Calculated properties

crystal	space group	system	method	remark	result	lab value
Cs2Sn(NH2)6	P-3	-	r2SCAN+rVV10	-	bulk modulus 18 GPa	-
Ba4AuSi3	Pmm2	-	r2SCAN meta-GGA	-	density 5.29 g/cm³; energy above competing phases 67 meV/atom; cohesive energy 3.72 eV/atom; states at Fermi level 0.47 per eV per atom	-
silver indium disulfide	Pna21	-	r2SCAN+rVV10	-	density 4.91 g/cm³; energy above competing phases -10 meV/atom; cohesive energy 3.53 eV/atom	AgInS2 (chalcopyrite, I-42d): density 4.97 g/cm³
iron trialuminide	P42/mnm	-	r2SCAN meta-GGA	-	net magnetic moment 0.00 μB per atom	-
SrLaInO4	Pmc21	-	r2SCAN meta-GGA	-	calculated band gap 3.02 eV	-
Cu2SnSeS2	Cc	-	HSE06 hybrid DFT	-	formation energy -0.43 eV per atom	-
ZnGaAsS	R3m	Co-on-Ga substitution	the study of a defect (r2SCAN, against HSE06's band edges)	-	defect's formation energy in mid-gap, under the growth that favours it 0.77 eV	-
Sr2Sc2O5	C2/m	-	r2SCAN (on a learned potential's structures, which DFT didn't relax again where its forces were small, with any size correction from that potential's own relaxations)	-	migration barrier for O by vacancies in all three directions 1.34 eV	-
LiTaTeO6	R3	(01-15) face	r2SCAN meta-GGA	-	surface energy 1.36 J/m²	-
NaPb3Cl7	Cmcm	(110) face	r2SCAN+rVV10	from the mean of two faces 0.4 eV apart; about 0.8 eV less on a face of like energy; the crystal distorts in a learned potential	semilocal electron affinity 3.40 eV; semilocal ionisation energy 7.12 eV	-
ordered Mg0.5Zn0.5O	I41/amd	-	r2SCAN meta-GGA	-	volume 9.5 Å³ per atom	-
Ca3NiZr4(AsO4)8	Fmm2	-	B3LYP	the magnetic order is undecided	largest atomic moment 1.73 μB; magnetisation 0.04 T	-
YScSi2O7	C2	-	an estimate of Ce³⁺'s light (r2SCAN+U ΔSCF and a learned potential's force constants, scaled to measurement)	-	estimated energy of Ce³⁺'s 5d-4f emission 3.26 eV	-
Rh2HfSn	I4/mmm	-	r2SCAN meta-GGA	-	formation energy -0.84 eV per atom	-
copper(I) tetracyanoborate	P-43m	(111) face	r2SCAN+rVV10	may be polar	surface energy 0.48 J/m²	-
Li6MgGa2	R-3m	-	r2SCAN+rVV10	-	formation energy -0.19 eV per atom	-
Zr5NiSb9	P4/n	(131) face, nonmagnetic calculation	r2SCAN meta-GGA	-	surface energy 0.93 J/m²	-
Sc2ZnN	Cmcm	-	r2SCAN meta-GGA	-	surface energy of the lowest termination of the easiest face 1.29 J/m²; work function of the lowest termination of the easiest face 3.13 eV	-
AgCdInS3	Cc	-	HSE06 hybrid DFT	-	calculated least direct gap 1.67 eV; calculated band gap with spin-orbit coupling 1.66 eV	-
Pb4SnTe5	R-3m	-	a search for surface states (r2SCAN+rVV10)	-	calculated reach of empty surface states into the gap 0.00 eV; calculated reach of filled surface states into the gap 0.00 eV; calculated part of the gap that surface states fill 0.00 eV	-
Pb31WSe32	Fmm2	-	HSE06 hybrid DFT	-	calculated band gap 0.00 eV	-
LaAsO3	P21/c	-	r2SCAN+rVV10	-	formation energy -2.63 eV per atom	-
Lu12CoTa3O28	P1	-	r2SCAN meta-GGA	-	volume 12.5 Å³ per atom	-
LaIrGeO	P4/nmm	-	r2SCAN meta-GGA	-	net magnetic moment 0.00 μB per atom	-